formula, space group, system, functional, remark, result
full-Heusler GaTaRu2(111) surface, -, -, r²SCAN+rVV10, -, surface energy γ 3.55 J m-2
IrUGe(210) surface, No. 62, -, "PET-MAD, on structures that it relaxed and DFT didn't", "on (210), with the saddle 0.21 eV below the gas", "dissociative adsorption barrier of gas-phase H2 (MLIP, on MLIP-relaxed structures) 0.00 eV"
Ga8Be15Cu8BTe32, No. 81, -, HSEsol, -, density 5.66 g/cc; formation energy with respect to competing phases 57 meV/atom
potassium hexachloromolybdate(III), No. 14, (11-1) surface, r²SCAN+U+rVV10, -, IP 5.41 eV